| Compound | Symmetry | Functional | Bulk modulus [GPa] |
|---|---|---|---|
| Mg2AgLa | Fm-3m | r2SCAN meta-GGA | 47 |